ScPt<sub>4</sub>ZnGa<sub>2</sub> intermetallic (No. 123) by r²SCAN -> unscreened Drude plasma frequency ħω_p 6.05 eV, minimum unscreened plasma energy over polarizations 2.19 eV, energy of the lowest plasmon mode 13.69 eV, localized surface plasmon resonance quality factor −ε<sub>1</sub>/ε<sub>2</sub> at 633 nm 0.06, α<sub>s</sub> (opaque sample) 40 %, visible light transmittance of a 10 nm film 29 %
Hf4AuInN2 (P-6m2) by r²SCAN -> unscreened Drude plasma frequency ħω_p 3.64 eV, minimum unscreened plasma energy over polarizations 2.33 eV, energy of the lowest plasmon mode 13.98 eV, localized surface plasmon resonance quality factor −ε<sub>1</sub>/ε<sub>2</sub> at 633 nm 0.19, α<sub>s</sub> (opaque sample) 44 %, visible light transmittance of a 10 nm film 25 %
terbium rhenium boride (Tb<sub>2</sub>ReB<sub>6</sub>) (No. 55) by r²SCAN -> unscreened Drude plasma frequency ħω_p 2.32 eV, minimum unscreened plasma energy over polarizations 1.30 eV, energy of the lowest plasmon mode 19.02 eV, α<sub>s</sub> (opaque sample) 56 %, visible light transmittance of a 10 nm film 31 %, hyperbolic window width 0.00 eV
DyMg<sub>3</sub> intermetallic (No. 225) by r²SCAN -> unscreened Drude plasma frequency ħω_p 4.77 eV, energy of the lowest plasmon mode 11.46 eV, localized surface plasmon resonance quality factor −ε<sub>1</sub>/ε<sub>2</sub> at 633 nm 0.12, α<sub>s</sub> (opaque sample) 38 %, visible light transmittance of a 10 nm film 24 %, interband ε<sub>2</sub> averaged over 800–2500 nm 29
Y<sub>2</sub>FeRh<sub>2</sub>Ir<sub>2</sub>B<sub>4</sub> (No. 69) by r²SCAN -> unscreened Drude plasma frequency ħω_p 2.84 eV, minimum unscreened plasma energy over polarizations 2.69 eV, energy of the lowest plasmon mode 17.81 eV, α<sub>s</sub> (opaque sample) 47 %, visible light transmittance of a 10 nm film 19 %, hyperbolic window width 0.00 eV
La3Ir2In4 (P-6) by r²SCAN -> unscreened Drude plasma frequency ħω_p 2.77 eV, minimum unscreened plasma energy over polarizations 2.23 eV, energy of the lowest plasmon mode 12.70 eV, α<sub>s</sub> (opaque sample) 45 %, visible light transmittance of a 10 nm film 21 %, hyperbolic window width 0.00 eV
Y2ScRh3 (P4/mmm) by r²SCAN -> unscreened Drude plasma frequency ħω_p 4.80 eV, minimum unscreened plasma energy over polarizations 4.71 eV, energy of the lowest plasmon mode 10.96 eV, localized surface plasmon resonance quality factor −ε<sub>1</sub>/ε<sub>2</sub> at 633 nm 0.48, α<sub>s</sub> (opaque sample) 40 %, visible light transmittance of a 10 nm film 45 %
Ba2In5Ge3 (P-4m2) by r²SCAN -> unscreened Drude plasma frequency ħω_p 4.06 eV, minimum unscreened plasma energy over polarizations 1.04 eV, energy of the lowest plasmon mode 11.00 eV, localized surface plasmon resonance quality factor −ε<sub>1</sub>/ε<sub>2</sub> at 633 nm 0.10, α<sub>s</sub> (opaque sample) 36 %, visible light transmittance of a 10 nm film 18 %
LaMg<sub>3</sub>Zn intermetallic (No. 11) by r²SCAN -> unscreened Drude plasma frequency ħω_p 3.10 eV, minimum unscreened plasma energy over polarizations 2.53 eV, energy of the lowest plasmon mode 11.09 eV, localized surface plasmon resonance quality factor −ε<sub>1</sub>/ε<sub>2</sub> at 633 nm 0.60, α<sub>s</sub> (opaque sample) 31 %, visible light transmittance of a 10 nm film 24 %
AgAu<sub>6</sub>Sn intermetallic (No. 38) by r²SCAN -> unscreened Drude plasma frequency ħω_p 6.88 eV, minimum unscreened plasma energy over polarizations 6.64 eV, localized surface plasmon resonance quality factor −ε<sub>1</sub>/ε<sub>2</sub> at 633 nm 1.6, α<sub>s</sub> (opaque sample) 23 %, visible light transmittance of a 10 nm film 37 %, hyperbolic window width 0.00 eV
LaY<sub>3</sub>Al<sub>8</sub> intermetallic (No. 160) by r²SCAN -> unscreened Drude plasma frequency ħω_p 3.12 eV, minimum unscreened plasma energy over polarizations 2.97 eV, energy of the lowest plasmon mode 14.07 eV, localized surface plasmon resonance quality factor −ε<sub>1</sub>/ε<sub>2</sub> at 633 nm 0.07, α<sub>s</sub> (opaque sample) 40 %, visible light transmittance of a 10 nm film 16 %
SrMg<sub>6</sub>Ag<sub>2</sub> intermetallic (No. 123) by r²SCAN -> unscreened Drude plasma frequency ħω_p 6.29 eV, minimum unscreened plasma energy over polarizations 5.13 eV, energy of the lowest plasmon mode 9.79 eV, localized surface plasmon resonance quality factor −ε<sub>1</sub>/ε<sub>2</sub> at 633 nm 1.6, α<sub>s</sub> (opaque sample) 15 %, visible light transmittance of a 10 nm film 28 %